* UNI (P4/nmm): r²SCAN+rVV10 sizes of spin moments (with spin-orbit coupling, U) 1.49 μB, net spin moment (with spin-orbit coupling) 1.87 μB per formula unit
* La2W2C3 (C2/m): DFT-r2SCAN states at Fermi level with spin-orbit coupling 0.32 per eV per atom, cohesive energy with spin-orbit coupling 6.77 eV/atom
* Ba3Al2 (Cmmm): DFT-r2SCAN elastic constant (C11) 49.2 GPa, elastic constant (C12) 8.2 GPa, elastic constant (C13) 7.0 GPa, elastic constant (C22) 24.3 GPa, elastic constant (C23) 14.4 GPa, elastic constant (C33) 33.0 GPa
* Zn11Ga17Al (Cm): DFT-r2SCAN electrons per atom (filled shells, Al 3p) 2.2, band centre from the Fermi level (filled shells, Al 3p) -4.89 eV
* Ti2CoRh (P4/mmm): DFT-r2SCAN reflectance (450 nm) 54 %, reflectance (550 nm) 48 %, reflectance (633 nm) 47 %, reflectance (650 nm) 46 %
* Mg15Sb (P-6m2): DFT-r2SCAN colour CIELAB (L*) 94, colour CIELAB (a*) 0.00, colour CIELAB (b*) 0.00, colour CIELAB (C*) 0.00
* Eu3HgO (Pm-3m): r²SCAN+rVV10 formation energy -1.50 eV/atom
* Ho2Al (Pnma): DFT-r2SCAN mean Bader charge (Ho) 1.01 e, mean Bader charge (Al) -2.02 e